{"formula": "Al3InP4", "sg": "P-43m", "xc": "PBE+D3", "remark": "doubtful: it includes the strain energy of another functional's geometry", "mixing enthalpy with respect to F-43m InP and F-43m AlP [meV per atom]": -34.63}